Calculated properties

RPBE//rev-vdW-DF2 gives the decomposition of surface-bound HCOOH to surface-bound HCOO and H on Mo(321) with 9.0 coadsorbed CO per nm² (surface cell area 1.11 nm²) (remark: the surface itself rearranges; the layer has a lower arrangement that the search missed; the search may have missed a lower arrangement of the layer) an activation barrier from the adsorbed reactant of 1.05 eV. DFT (r2SCAN) predicts that the Ta-O pair (Ta on Ru's site and interstitial O) in hexagonal elemental ruthenium (Ru) (P6_3/mmc, No. 194) (96-site cell, d_pair = 2.76 Å, 3 host neighbors in common, CN(O–Ru) = 4) has a change in the relaxation volume on pairing of -0.2 Å³, a largest displacement of a host atom of 0.35 Å, a Bader charge of Ta of 1.35 e, a shortest Ta-Ru distance of 2.66 Å, a displacement of Ta off the lattice site of 0.03 Å and a Bader charge of O of -0.97 e. HSE06 ΔSCF on r2SCAN+rVV10 geometries gives an O atom (in Cl2OW; bonded to W) of reacted WOCl4 (split into Cl2OW (on Al and O) and 2 × Cl (on Al)) on bare α-Al2O3(0001) (coverage 0.73 per nm²) (remark: its lab check passed, but had no case like this; other products may be lower; less sure, as electrons probably drifted into a level that the hole pulls down) a core-level O 1s binding energy (from the vacuum level of the adsorbate-free surface, calibrated to one measured line) of 536.79 eV and a core-level O 1s binding-energy shift (relative to the substrate's own line) of 1.55 eV. r2SCAN+rVV10 gives the TaN/o-Hf0.5Zr0.5O2/TaN stack in short circuit ((001)-oriented Pca2_1 film, Ta-terminated (111) electrodes) (8 cation planes thick, ordered alloy, rock-salt TaN strained to fit the film, abrupt single-domain model, polarization counted from cubic fluorite, with 1/2 O removed for each outermost cation at its top interface, at the bottom electrode) (remark: this method missed its lab check; an electrode reconstructed; includes any change in the interface's bonding) a change in the electron barrier on polarization switching (pointing away from the electrode minus toward it) of -0.87 eV and an effective screening length of -0.071 Å. rev-vdW-DF2 gives an ordered monolayer of the carboxylic acid C5H10O2 (R-COOH → RCOO* + H*, R = butyl, H* on a surface anion) on bare β-Ga2O3(010) (1.46 molecules per nm², 1 per cell) (remark: not checked against measurements; the uncoated surface has a lower, rebuilt form) a reaction energy per molecule (from the uncoated surface and the gas, negative if favourable) of -3.38 eV and a reaction energy per area (from the uncoated surface and the gas, negative if favourable) of -4.9 eV/nm². r2SCAN + harmonic transition-state theory gives an excess bromine atom in a-Ti37Al27C36 (average over simulation cells, without tunneling correction) (remark: not checked against measurements; a most stable site has a host atom moved to another place, and a lower one may have been missed; mostly host atoms move at a saddle, so the prefactor is poor; a site's energy may be too low, if the glass itself settled; the chain of hops may not join up in DFT; the glass itself settled at a site, which makes this unsure; for H in metallic glasses such barriers are mostly above the measured ones; a learned potential made the glass; may be off by several orders of magnitude) a log10 of the diffusivity in m²/s (25 °C) of -64.8, a log10 of the diffusivity in m²/s (100 °C) of -53.2 and a log10 of the diffusivity in m²/s (400 °C) of -32.6. hybrid DFT (HSE06) predicts that a pair made of magnesium on the silicon site and gallium on the silicon site in α-quartz silicon(IV) oxide (P3_221, No. 154) (charge 0, spin 1/2, about C1 symmetry, nucleus: Si with 4 O at 1.60 to 1.62 Å, 3.58 Å from the atom with the most spin) has a net spin on the atom (in its Voronoi cell) of 0.000 electrons. PBEsol ΔSCF on r2SCAN+rVV10 geometries predicts that a Hf atom (in C8H25HfN4; bonded to 4 N, and to 2 O of the surface) of reacted Hf(NMe2)4 (split into C6H18HfN3 (on O) and C2H7N (with H from the slab, with no bond to the surface)) on AlN(10-10) surface with every topmost Al capped by one OH and every topmost N by one H (coverage = 1.08/nm2) (remark: not checked against measurements; the surface is metastable, as it has a lower form; other products may be lower; less sure for a transition metal in a compound) has a core-level Hf 4f7/2 binding-energy shift (relative to Hf bonded to 4 N in gaseous Hf(NMe2)4) of -0.67 eV. ωB97M-V/C-PCM//B3LYP-D4 predicts that aqueous Si-Si bond oxidation by H2O2 with added HF in the Si(SiH3)3-SiH3 cluster used to model silicon (3 additional explicit water molecules, 1 M preassociated etchant, stepwise oxidation) (remark: this method missed its lab check; the change with temperature is unreliable) has a log10 of the Eyring rate per bond in s⁻¹ (80 °C, 1 mol/L of preassociated etchant) of -8.1. optB88-vdW//rev-vdW-DF2 predicts that the dissociation of adsorbed CH2CC into adsorbed CHCC and H on the Co/Si-terminated CoSi2(110) surface (remark: the same calculation in rev-vdW-DF2 missed its lab check) has an activation barrier from the adsorbed reactant of 0.80 eV. HSE06 on r2SCAN geometries gives an O atom (bonded to 3 In and 1 Ga; 3.67 Å from the defect) at an O vacancy holding one H (charge -1; as H on metal; the missing O was bonded to 3 In and 1 Ga; nearest metals Ga at 1.7 Å, In at 2.0 Å, In at 2.4 Å, In at 2.7 Å and In at 2.9 Å) in a-In-Ga-O (cation ratio In:Ga = 1:1) (remark: such values missed their lab check; a learned potential made the glass; the structure isn't a minimum in HSE06; it may ionize in a larger cell; metals trap two of the electrons, and in HSE06 such forms are almost never as stable as charge +1) a quadrupole coupling C_Q of ¹⁷O of 4.22 MHz. LAK ΔSCF on r2SCAN geometries predicts that an O atom (neighbours Zn at 2.00 Å (which has 4 O), In at 2.09 Å (4 O), Zn at 2.11 Å (4 O), In at 2.30 Å (6 O); 2.69 Å from the defect) at an O vacancy (charge +2; the missing O was bonded to 2 In and 2 Zn; nearest metals Zn at 2.1 Å, In at 2.2 Å, In at 2.3 Å, Zn at 2.4 Å and Zn at 3.2 Å) in amorphous In-Ga-Zn oxide (In:Ga:Zn = 5:1:6) (remark: not checked against measurements; a learned potential made the glass; without the cell's charged background, about 0.2 eV higher per unit of positive charge) has a core-level O 1s binding-energy shift (relative to its element's mean in the defect-free film) of 0.58 eV. transition-state theory on PBEsol with r2SCAN+rVV10's prefactor predicts that an isolated cobalt adatom on the (111) surface of silver subjected to 3% tensile biaxial strain (remark: not checked against measurements; only a scale, as the barrier is under 3 kT) has a rate per path of hopping in the easiest direction (25 °C) of 2.2e+11 s⁻¹, a rate per path of hopping in the easiest direction (100 °C) of 3.5e+11 s⁻¹, a rate per path of hopping in the easiest direction (250 °C) of 6e+11 s⁻¹ and a rate per path of hopping in the easiest direction (400 °C) of 8e+11 s⁻¹. DFT (r2SCAN) gives an Re atom inserted into amorphous Ta40W35Si25 (initially placed in the largest voids and relaxed, averaged over sites) (remark: a learned potential made the glass) a Bader charge of Re (at rest) of -1.18 e, a Bader volume of Re (at rest) of 19.0 Å³, a magnetic moment of Re (at rest) of 0 μB and a distance from Re to its nearest atom (at rest) of 2.41 Å. LC-ωPBE-D3(BJ)/SMD//B3LYP-D4 gives B-O bond breaking by aqueous HF etchant in a B(OH)2-OSi(OH)3 cluster model of BSG (borosilicate glass) (etchant 1 mol dm⁻³, 1 additional explicit solvent water, associative mechanism) (remark: this method missed its lab check; in ωB97M-V/SMD it lies below a neighboring minimum, so is no barrier from that side) a Gibbs energy of the fourth transition state relative to the separated reactants (B-O breaks, 25 °C) of 43.6 kJ/mol. HISS predicts that Cl on O's site in amorphous In-Ga-Zn oxide (In:Ga:Zn = 2:1:2) (remark: a learned potential made the glass; not checked against measurements; a lower hop is often missed; one hop doesn't show how mobile it is; the sites that gave a value needn't be typical) has a standard deviation over sites of the lowest single-hop barrier (charge +1, Cl moves to another place) of 0.67 eV. ωB97M-V/C-PCM//B3LYP-D4 predicts that the Si-H bond of SiH2(NH2)-H, a model cluster for hydrogen-rich nitride or polysilazane, oxidized by aqueous HO2⁻ (stepwise oxidative pathway, 1 M etchant, 3 added explicit waters) (remark: this method missed its lab check; probably overstates the barrier, as another protonated group would leave first; probably too high, as this functional overestimates saddles with a long O-O bond) has a Gibbs energy barrier at 25 °C (largest rise from the reactants or any minimum reached first) of 67.3 kJ/mol and a log10 of the Eyring rate per bond in s⁻¹ (25 °C, 1 mol/L of etchant) of 1.0. LC-ωPBE-D3(BJ)/SMD//B3LYP-D4 gives HF-mediated W–O bond scission in the WO3 model cluster WO2(OH)-OWO2OH in water (1 M etchant, 6 more waters treated explicitly, bond from the metal to the incoming group forms first) (remark: this method missed its lab check; includes the metal's uptake of water; the metal may hold too few waters; forms with a further bridge, which can be much lower, were left out) a Gibbs energy of the reactant complex relative to the separated reactants (25 °C) of -60.3 kJ/mol, a Gibbs energy of the first transition state relative to the separated reactants (W-F forms and H transfer, 25 °C) of -34.4 kJ/mol, a Gibbs energy of the first intermediate relative to the separated reactants (with the bond whole and a new group other than water on the metal, 25 °C) of -88.5 kJ/mol, a Gibbs energy of the second transition state relative to the separated reactants (H transfer, 25 °C) of -49.9 kJ/mol, a Gibbs energy of the second intermediate relative to the separated reactants (with the bond whole and a new group other than water on the metal, 25 °C) of -65.1 kJ/mol and a Gibbs energy of the third transition state relative to the separated reactants (W-O breaks, 25 °C) of -26.8 kJ/mol. hybrid DFT (HSE06) predicts that a Si dangling bond (backed by three Si) with added Br near the interface of SiO2 on Si0.75Ge0.25(001) strained to Si (at a depth of 0.8 Å in the Si0.75Ge0.25 from interface 2) (remark: one site in one model; shallow levels aren't counted; a lower structure may be missing) has a stable charge across the gap of Si0.75Ge0.25 of 0.00 e. HSE06 on r2SCAN geometries gives an O atom (bonded to 1 In and 4 Zn; 3.10 Å from the defect) at an O vacancy (charge 0; the missing O was bonded to 2 In and 1 Zn; nearest metals In at 2.0 Å, Zn at 2.3 Å, In at 2.6 Å, Zn at 2.6 Å and In at 3.0 Å) in amorphous oxide with a metal composition of In:Ga:Zn = 2:1:3 (remark: such values missed their lab check; a learned potential made the glass; it may ionize in a larger cell) a quadrupole coupling C_Q of ¹⁷O of -1.76 MHz. DFT (r2SCAN) predicts that InAlP2 (P-4m2) with Sn on 3.12% of the Al sites (3.4×10²⁰ cm⁻³) (ordered alloy, periodic array of neutral dopants, at the undoped r2SCAN lattice, no spin-orbit coupling) (remark: not checked against measurements; its carriers are neither clearly free nor bound) has a magnetic moment per dopant of 0.82 μB, a magnetic moment on Sn of 0.13 μB and a magnetic moment on Sn's neighbors of 0.27 μB. DFT (r2SCAN) predicts that an O atom (of a hydroxyl; neighbours In at 2.17 Å (which has 6 O), In at 2.23 Å (5 O); H at 0.986 Å; 0.99 Å from the defect) at interstitial H (charge -1; as a hydroxyl; nearest metals In at 2.7 Å, In at 2.7 Å, In at 2.7 Å, In at 2.8 Å and Ga at 3.1 Å) in amorphous oxide with a metal composition of In:Ga:Zn = 3:1:1 (remark: such values missed their lab check; a learned potential made the glass; metals trap two of the electrons, and in HSE06 such forms are almost never as stable as charge +1; includes a lasting rearrangement of the glass) has a quadrupole coupling C_Q of ¹⁷O of -5.29 MHz and a field-gradient asymmetry η of 0.86. ωB97X-D3(BJ) gives the product complex of the gas-phase silylation SnCl2 + SiHCl3 → Sn(SiCl3)Cl + HCl (singlet) a Sn-Cl distance (bond that the reaction breaks) of 2.90 Å, a Sn-Cl Mayer bond order (bond that the reaction breaks) of 0.28, a H-Si distance (bond that the reaction breaks) of 2.96 Å, a H-Si Mayer bond order (bond that the reaction breaks) of 0.00, a Sn-Si distance (bond that the reaction forms) of 2.63 Å and a Sn-Si Mayer bond order (bond that the reaction forms) of 0.86. DFT (r2SCAN) predicts that tetragonal titanium monoaluminide (TiAl) (P4/mmm, No. 123) (L1₀, compressive loading along [100], remaining stress components relaxed to zero) (remark: run without spin, though a magnetic state lies lower at the highest stress) has a lowest phonon frequency (over a small supercell's wavevectors without the translations, negative if imaginary, at 12% compressive strain) of 3.16 THz. RPBE on r2SCAN+rVV10 geometries gives isolated Mg atom on substrate-free 1T-SnS2 single layer with a cross-layer S vacancy pair on nearest-neighbour top and bottom sites (remark: the same calculation in r2SCAN+rVV10 missed its lab check; a lower state that displaces an atom of the sheet isn't counted) a binding energy (at its deepest site, against the free atom, positive if bound) of 1.76 eV and an energy relative to an adatom on the pristine sheet (at its deepest site) of -0.02 eV. G0W0@ωB97X-D3(BJ)//ωB97X-D3(BJ) predicts that gaseous HfCl3(OCH2CF3) (name: trichloro(2,2,2-trifluoroethoxo)hafnium) (remark: not checked against measurements) has a binding energy of occupied level 7 (counted from the highest, with levels of like energy grouped) of 13.3 eV, a binding energy of occupied level 8 (counted from the highest, with levels of like energy grouped) of 13.9 eV, a binding energy of occupied level 9 (counted from the highest, with levels of like energy grouped) of 15.3 eV, a binding energy of occupied level 10 (counted from the highest, with levels of like energy grouped) of 15.8 eV, a binding energy of occupied level 11 (counted from the highest, with levels of like energy grouped) of 16.1 eV and a binding energy of occupied level 12 (counted from the highest, with levels of like energy grouped) of 17.1 eV. DFT (r2SCAN) gives nickel on the aluminum site in luzonite-type Ga3AlAs4 (ordered phase of the alloy) a unpaired electrons (charge 0) of 3, a unpaired electrons (charge -1) of 2, a unpaired electrons (charge -2) of 1, a local moment on the Ni atom (charge 0, in its PAW sphere) of 1.29 μB, a local moment on the Ni atom (charge -1, in its PAW sphere) of 1.19 μB and a local moment on the Ni atom (charge -2, in its PAW sphere) of 0.73 μB. PBE0-D3(BJ)//ωB97X-D3(BJ) gives the metathesis reaction WH3Cl3 + BH3 → WH4Cl2 + BH2Cl in the gas phase (remark: not checked against measurements) a reaction enthalpy at 298 K of 7.3 kJ/mol. BEEF-vdW on rescaled rev-vdW-DF2 geometries gives Ti in place of one Al atom 2.9 Å below the Al-terminated NiAl(100) surface (remark: the same calculation in rev-vdW-DF2 missed its lab check on pure metals; the clean slab may be magnetic) a substitution energy (Ti taken from solid Ti, Al returned to solid Al) of 0.40 eV. optB88-vdW//rev-vdW-DF2 gives the reaction Al(CH3CH(CH2)CH3)2(dmap)* → Al(CH3CH(CH2)CH3)2* + dmap* on Al/Cu-terminated η2-CuAl(001) (axes b < c < a) (dmap: 1-dimethylamino-2-propoxide) (remark: the same calculation in rev-vdW-DF2 missed its lab check; the barrier may be far too high, as the path may not begin at the reactant's lowest pose) an activation barrier from the adsorbed reactant of 1.45 eV and an energy of the transition state relative to the gas-phase reactant of -1.06 eV. binary-encounter-Bethe (BEB) theory on G0W0 levels//ωB97X-D3(BJ) predicts that gaseous IrClBr3 (name: tribromochloroiridium) (remark: not checked against measurements; a ground state's spin is unsure) has a total electron-impact ionization cross section at 70 eV of 22.2 Å², a total electron-impact ionization cross section at 100 eV of 21.0 Å², a total electron-impact ionization cross section at 200 eV of 16.1 Å², a total electron-impact ionization cross section at 500 eV of 9.17 Å² and a total electron-impact ionization cross section at 1000 eV of 5.49 Å². RPBE gives a single Fe adatom at a close-packed step of Rh(100) (remark: the same calculation in r2SCAN+rVV10 missed its lab check on metal adatoms) an adsorption energy at the step's foot, from the free atom (negative if bound) of -4.465 eV.